Hf₃Ni₄V (space group P4/mmm); N12; ΔEf -0.27 eV atom⁻¹
Ta5Al (space group Cmmm); r²SCAN; ΔEf -0.08 eV atom⁻¹